Formula; Symmetry; System; Theory; Remark; Result
amorphous mixed oxide of indium, gallium and zinc in the atomic proportions 1:3:2; -; "O atom (neighbours Ga at 1.86 Å (which has 3 O), In at 2.08 Å (4 O), In at 2.15 Å (5 O); 2.6 Å from the defect) at an O vacancy holding one H (charge 0; as H on metal; the missing O was bonded to 1 In and 2 Ga; nearest metals Ga at 1.7 Å, In at 2.2 Å, Ga at 2.8 Å, Ga at 2.8 Å and Ga at 3.3 Å)"; r²SCAN; "a learned potential made the glass; this form is never the stable one in HSE06"; "integrated s spin density within the atom's PAW sphere 0.006 electrons; p-electron spin moment of the atom within its PAW sphere 0.064 electrons"
Al3Ni2; P-3m1, no. 164; N at a vacancy of Ni near Ni on Al's site, replacing one 1a Al atom; PBEsol + defect scattering theory; not checked against measurements; orientationally averaged specific residual resistivity (dilute limit) 36.4 μΩ cm per at.%
initially bare Si(100), with buckled dimers (p(2×2)), after adsorbing 1.7 N per nm²; -; reaction NH3(g) → N(surface) + 3/2 H2(g), 1.18 nm² cell; rev-vdW-DF2//r2SCAN+rVV10; "r2SCAN+rVV10 missed its lab check on metals; a rebuilt layer, which a real surface needn't reach"; average reaction energy from zero to this coverage -0.32 eV
rhombohedral Bi2Se3; R-3m; Fe on Bi's site; DD-RSH-CAM; -; "shortest Fe–Se bond length, q = 0 2.61 Å; iron displacement from the lattice site in the 0 charge state 0.24 Å; shortest Fe–Se bond length, q = -1 2.67 Å; iron displacement from the lattice site in the -1 charge state 0.15 Å"
monoclinic HfO2; P21/c; C on O's site next to Zr on Hf's site, charge +1, spin 1/2, on the O site with 3 Hf at a mean 2.08 Å, about C1 symmetry, nucleus: O with 3 Hf at 2.04 to 2.10 Å, 2.75 Å from the atom with the most spin; r2SCAN on HSE06 geometries; -; "CQ(¹⁷O) -0.74 MHz; integrated spin magnetization in the atom's Voronoi volume 0.029 electrons"
monoclinic ZrO2; P21/c; La on Zr's site next to interstitial H, charge -1, spin 1/2, about C1 symmetry, nucleus: Zr with 7 O at 2.06 to 2.28 Å, 3.58 Å from the atom with the most spin; r2SCAN on HSE06 geometries; "not checked against measurements; this charge is never the stable one"; e²qQ/h (⁹¹Zr) -17.8 MHz
GaF3(01-12) with one added GaF3 unit; -; reaction Ga* + 3 F* + TMEDA(g) → GaF3(TMEDA)(g) (TMEDA = tetramethylethylenediamine) at the added Ga atom (originally bonded to 6 F), 2.01 nm² cell; rev-vdW-DF2//r2SCAN+rVV10; not checked against measurements; net reaction energy per atom removed 0.13 eV
the reaction Pt(CH2CHCH2)2* → Pt(CH2CHCH2)(CH2CHCH)* + H* on Si-terminated PtSi(011) (axes b < a < c) precovered with 15.8 Si per nm²; -; 1.58 nm² cell; rev-vdW-DF2; "this method missed its lab check on clean surfaces' barriers; the surface itself rearranges; the layer rearranges into a higher form than its reference, and a lower one may exist; the search may have missed a lower arrangement of the layer; it binds differently on the clean surface"; TS energy shift, covered minus clean surface, gas-referenced 1.40 eV
clean (100)-oriented TiN surface; -; "N atom (in C4H10N; bonded to 2 C, and to Ti of the surface) of the adsorbed product of the step SiH2(NEt2)2 → SiH2(NEt2)* + NEt2*, coverage 0.86 per nm²"; RPBE ΔSCF on r2SCAN+rVV10 geometries; "not checked against measurements; the program warned about the relaxation's electronic state; the product may have lower forms; the hole is probably overscreened in this small cell"; core-level N 1s binding-energy shift (relative to N bonded to 2 C and Si in gaseous SiH2(NEt2)2, after adding the adsorbate-free surface's work function) -3.05 eV
Si4O5N2 on Si(001); -; "N atom (bonded to 3 Si at 1.75 to 1.88 Å; 2.9 Å from the defect's centre; 2.0 Å into the amorphous Si4O5N2 from the interface) at an N vacancy (charge 0; spin moment 1 μB; 1.6 Å into the amorphous Si4O5N2 from the interface) in a stack"; PBEsol ΔSCF on HSE06 geometries; "atoms' shifts narrowly missed their lab check; one small model of the interface; the carrier is trapped on other atoms nearby"; "nitrogen 1s chemical shift excluding final-state screening, referred to the average photoemission line inside the amorphous Si4O5N2 film without the defect 0.76 eV; final-state term in ΔEB(N 1s), taking the interior mean of the defect-free amorphous Si4O5N2 as zero -0.73 eV"
reaction Hf(N(CH3)2)3(Cp)* → Hf(cyclo[CCHCHCHCH])(N(CH3)2)3* + H* on Hf/N-terminated HfN(100); -; -; harmonic transition-state theory on optB88-vdW//rev-vdW-DF2; "the same calculation in rev-vdW-DF2 missed its lab check on barriers; an adsorbate's ring lies on the surface, and has nearly left its metal"; log10 of the reverse rate constant in s⁻¹ at 300 °C, per site at unit coverages -8.0
the gas-phase dissociative ionization e⁻ + SnCl2(NMe2) → SnCl2 + NMe2⁺ (rearranged) + 2 e⁻; -; -; r2SCAN-D4//ωB97X-D3(BJ); not checked against measurements; Eth (thermochemical, 0 K) 7.08 eV
antipolar orthorhombic (Pbca) HfO2 with Sr on 6.25% of the cation sites and compensating vacancies on 3.12% of the O sites; -; clamped to the polar phase's (111) plane at +2% biaxial strain, in its own lowest orientation, one quasi-random Hf30Sr2O62 cell; LDA; "not checked against measurements; the polar phase is strongly distorted"; film energy relative to the polar orthorhombic phase (Pca2_1) film -8.3 meV per formula unit
the reaction CH3CH2OH* → CH2CH2OH* + H* on Ru(0001) precovered with 1.3 dmpd per nm²; -; 1.59 nm² cell, dmpd: 2,4-dimethylpentadienyl; r2SCAN+rVV10//rev-vdW-DF2; "the same calculation in rev-vdW-DF2 missed its lab check on clean surfaces' barriers; the clean surface's cell may differ in width"; TS energy shift, covered minus clean surface, gas-referenced 0.21 eV
bare GaN(10-10); -; reaction TiCl4 → TiCl3* + Cl* (dissociative adsorption), 0.99 nm² cell; r2SCAN+rVV10; other bonds change too; zero-point correction to the energy of reaction, from isolated reactants to the product 0.01 eV
Al/Ru-terminated RuAl(110) with adsorbed CH3CH(CH3)CH(CH3)CH3; -; -; rev-vdW-DF2; -; "change in zero-point energy upon adsorption -0.05 eV; net adsorbate charge (Bader partitioning of the electron density) -0.01 e; adsorption-induced work function shift Δφ for a surface area of 1.01 nm² per adsorbate -0.62 eV; highest harmonic wavenumber of the adsorbate 3022 cm^-1"
alpha-quartz SiO2; P3221; As on Si's site next to Ga on Si's site, charge -1, spin 1/2, about C1 symmetry, nucleus: O with 1 Si at 1.62 Å and 1 As at 1.88 Å, 1.88 Å from the atom with the most spin; HSE06; "this charge is never the stable one; the sign means little, as η is near 1"; "CQ(¹⁷O) 5.24 MHz; asymmetry of the EFG tensor 0.99"
cobalt monoaluminide; Pm-3m, no. 221; anti-site disordering, long-range order parameter 0.91, where 1 is ordered and 0 random, begun with parallel moments; LDA on PBEsol geometries; "from only two cells; a cell was relaxed with other moments than it ended with"; "average magnitude of the atomic magnetic moments 0.06 μB; maximum absolute atomic magnetic moment 1.46 μB"
W on Si's site near the interface of SiO2 on Si(001) (model 3); -; 1.4 Å into the amorphous SiO2 from interface 2, at a site bonded to 4 O; HISS; "one site in one model; includes a wider rearrangement of the stack; the same calculation in HSE06 missed its lab check"; disproportionation energy U_eff for 2 D^q → D^(q+1) + D^(q−1), q = 0 1.90 eV
gaseous Zr(NMe2)3(SMe)⁻; -; doublet, anion of: tris(dimethylamido)(methanethiolato)zirconium; ωB97X-D3(BJ); -; zero point energy (ZPE) 7.622 eV
first transition state for Ga-O bond cleavage by HF with H3O⁺ in the Ga2O3 cluster model GaCl2(H2O)-OGa(OH)2(H2O) in water; -; "3 further explicit waters, etchant at 1 mol/L, its parts already together, a path on which the metal first binds the new group; at this point: Ga-F forms"; B3LYP-D4/C-PCM; -; "Ga–O(leaving group) distance 1.897 Å; absolute value of the imaginary frequency 92 cm^-1; bond-forming Ga–F distance 2.600 Å; bond angle between the attacking and departing groups 76 degrees"
MoSSe bilayer halfway between AbA BcB and AbA CaC stacking, lower layer Se-Mo-S and upper layer S-Mo-Se from the bottom; -; under a vertical pressure of 2 GPa, sites lettered from the bottom, anions in capitals; optB86b-vdW; "not checked against measurements; sensitive to the choice of valence shells"; "energy (enthalpy) difference with respect to the AbA BcB configuration 29.19 meV per unit cell; interlayer gap Δz between the interfacial atomic planes 2.902 Å"
O vacancy in amorphous In-Ga-Sn-Zn oxide (In:Ga:Sn:Zn = 2:1:1:2); -; mean over sites; DD-PBE0; "a learned potential made the glass; not checked against measurements"; Em,min for one vacancy hop, q = +2 0.59 eV
F-modified Al(111) (21.8 F nm⁻² added to the bare surface); -; recoil ejection of AlF from the surface, kick along the outward normal to the group AlF as a whole with ligands that it shared with its neighbours, which has 3 Al-Al, 5 Al-F and 1 F-Al bonds to the surface and whose Al lies 1.01 Å below the highest atom, 0.83 nm² cell at 0 K, one trajectory after a recoil of 12.74 eV; r2SCAN molecular dynamics; -; "net potential-energy increase ΔEp after 85.7 fs 6.85 eV; net potential-energy increase ΔEp after 111.96 fs 8.04 eV; net potential-energy increase ΔEp after 137.9 fs 8.17 eV; net potential-energy increase ΔEp after 163.4 fs 8.02 eV; net potential-energy increase ΔEp after 187.22 fs 8.56 eV"